Calculated properties

Calculations on orthorhombic CdHgSTe [Pmm2] with r²SCAN (remark: without LO-TO splitting) yield a highest-frequency Γ mode without LO–TO splitting of 258 cm-1.

With r²SCAN, we obtain for orthorhombic yttrium scandium gallium nitride (Y2ScGaN4) [Pmmm] (remark: without LO-TO splitting) a highest-frequency Γ mode without LO–TO splitting of 644 cm-1.

Calculations on cubic Ni-In compound Ni2In [Fd-3m] with SevenNet-l3i5 (machine-learned potential) (remark: without LO-TO splitting) yield a highest-frequency Γ mode without LO–TO splitting of 314 cm-1.

With r²SCAN, we obtain for trigonal lithium mercury bismuth fluoride (LiHgBiF6) [P3] (remark: without LO-TO splitting) a highest-frequency Γ mode without LO–TO splitting of 415 cm-1.

Calculations on trigonal strontium calcium gold phosphide (SrCaAu2P2) [P-3m1] with GGA-PBEsol (remark: without LO-TO splitting) yield a highest-frequency Γ mode without LO–TO splitting of 246 cm-1.

Calculations on Ba2ZrTaO6 [Fm-3m] with HSE (remark: without LO-TO splitting) yield a highest-frequency Γ mode without LO–TO splitting of 766 cm-1.

Calculations on rhombohedral calcium cadmium zinc telluride (Ca2Cd2ZnTe5) [R3m] with r²SCAN (remark: without LO-TO splitting) yield a highest-frequency Γ mode without LO–TO splitting of 232 cm-1.

With r²SCAN, we obtain for Lu4Si3GeO14 [Pm] (remark: without LO-TO splitting) a highest-frequency Γ mode without LO–TO splitting of 1036 cm-1.

Calculations on tetragonal lanthanum ruthenium indium carbide (LaRu2In2C) [P4/mmm] with PET-OMAD-S (machine-learned potential) (remark: without LO-TO splitting) yield a highest-frequency Γ mode without LO–TO splitting of 367 cm-1.

With GGA-PBEsol, we obtain for orthorhombic Mo-Pt-Ni compound MoPtNi2 [Pmm2] (remark: without LO-TO splitting) a highest-frequency Γ mode without LO–TO splitting of 263 cm-1.

With GGA-PBEsol, we obtain for tetragonal barium cobalt silver carbide (Ba2CoAgC) [P4/mmm] (under 6 GPa pressure) (remark: without LO-TO splitting) a highest-frequency Γ mode without LO–TO splitting of 768 cm-1.

Calculations on HgZn5S4Te2 [Cm] with PET-MAD-S 1.6 (machine-learned potential) (remark: without LO-TO splitting) yield a highest-frequency Γ mode without LO–TO splitting of 314 cm-1.

With MACE-MPA-0 (machine-learned potential), we obtain for orthorhombic Al2CNTi2 [Imm2] (remark: without LO-TO splitting) a highest-frequency Γ mode without LO–TO splitting of 743 cm-1.

Calculations on monoclinic potassium zirconium oxide (KZrO3) [C2/m] with HSE (remark: without LO-TO splitting) yield a highest-frequency Γ mode without LO–TO splitting of 1032 cm-1.

Calculations on orthorhombic scandium sesquiselenide [Pnma] (under biaxial strain of +3% in the (001) plane) with SevenNet-0 (machine-learned potential) (remark: without LO-TO splitting) yield a highest-frequency Γ mode without LO–TO splitting of 240 cm-1.

With GGA-PBEsol, we obtain for cubic IrPS [P213] (under uniaxial strain of +3.6% in the [001] direction, other dimensions fixed) (remark: without LO-TO splitting) a highest-frequency Γ mode without LO–TO splitting of 454 cm-1.